Computed values

Crystal & Symmetry & Case & Theory & Remark & Result \\
\hline
chalcopyrite MgP₂Si & - & Bi substituting for Si (Bi_Si), 1 out of 10 & r²SCAN+rVV10 & - & net spin moment of the cell 1 μB; largest spin moment on one atom 0.113 μB \\
NbO₅Ta & Cc & Re substituting for Ta (Re_Ta), 1 out of 4 & r2SCAN meta-GGA & - & net spin moment of the cell 2 μB \\
CaCr₂Se₄ & P2/m & neutral Se vacancy defect (Vac_Se) (3-fold site), 28-atom simulation cell & r2SCAN meta-GGA & - & net spin moment of the cell 26 μB; largest spin moment on one atom 3.513 μB \\
Al₃Ga₃PSb₅ & Pmm2 & Sn substituting for Sb (Sn_Sb) (site 4 of 5), 1 out of 10 & r2SCAN meta-GGA & doubtful & net spin moment of the cell 0.111 μB; largest spin moment on one atom 0.018 μB \\
Al₃In₃N₄P₂ & P1 & neutral Al vacancy defect (Vac_Al) (site 2 of 3), 24-atom simulation cell & DFT-LDA & doubtful: the moment doesn't fit the electron count, so bands are partly filled on this k-mesh & net spin moment of the cell 0.892 μB; largest spin moment on one atom 0.459 μB \\
ilmenite LiNbO₃ & - & Re substituting for Nb (Re_Nb), 1 out of 8 & r2SCAN meta-GGA & - & net spin moment of the cell 2 μB \\
I₆K₂Pt & P4/mnc & Te substituting for I (Te_I) (5-fold site), 1 out of 24 & DFT-LDA & - & net spin moment of the cell 1 μB; largest spin moment on one atom 0.646 μB \\
BeCdSe₂ & P4̄m2 & neutral Cd vacancy defect (Vac_Cd), 32-atom simulation cell & TPSS & doubtful: the moment doesn't fit the electron count, so bands are partly filled on this k-mesh & net spin moment of the cell 1.704 μB; largest spin moment on one atom 0.208 μB \\
CsMnCl3 & Pm-3m & neutral Mn vacancy, 40-atom cell & r2SCAN meta-GGA & - & net spin moment of the cell 3.001 μB; largest spin moment on one atom 4.459 μB \\
beta-MoO₄Zn & - & Si substituting for Zn (Si_Zn), 1 out of 4 & DFT (PBEsol) & doubtful & net spin moment of the cell 1.954 μB \\
Br₆IK & P1̄ & neutral Br vacancy defect (Vac_Br) (next to 1 I), 24-atom simulation cell & r2SCAN meta-GGA & - & net spin moment of the cell 1 μB; largest spin moment on one atom 0.448 μB \\
CuKMgS₂ & P2/c & neutral Cu vacancy defect (Vac_Cu), 40-atom simulation cell & r2SCAN meta-GGA & - & net spin moment of the cell 1 μB; largest spin moment on one atom 0.352 μB \\
FeLa₂LiO₆ & R3̄ & Bi substituting for Li (Bi_Li), 1 out of 4 & r2SCAN meta-GGA & not the ground state; doubtful & net spin moment of the cell 16 μB \\
Y3Sc2InN6 & P-3m1 & neutral N interstitial, 36-atom cell & SOGGA & - & net spin moment of the cell 0.999 μB; largest spin moment on one atom 0.183 μB \\
Al₄As₃GaP₂ & R3m & Cd substituting for Ga (Cd_Ga), 1 out of 4 & r²SCAN+D3(BJ) & doubtful: the moment doesn't fit the electron count, so bands are partly filled on this k-mesh & net spin moment of the cell 0.556 μB; largest spin moment on one atom 0.092 μB \\
Pd₁₃Rh₂ & P1̄ & Au substituting for Rh (Au_Rh), 1 out of 4 & DFT (PBEsol) & doubtful & net spin moment of the cell 1.428 μB; largest spin moment on one atom 0.137 μB \\